DFT results

Calculations on Ru₃Co on an amorphous ZrO₂ substrate with r²SCAN (remark: a learned potential made the glass; this method failed a lab check: effective work function on HfO₂) yield an effective work function (EWF) of 4.48 eV. With r2SCAN+rVV10, we obtain for the Co(0001)/monolayer InSe contact a work of adhesion W_adh for rigid separation of 0.923 J m-2, an interlayer distance of 2.33 Å, a contact work function of 5.18 eV and a vacuum level change (sheet-covered minus bare surface) of -0.755 eV.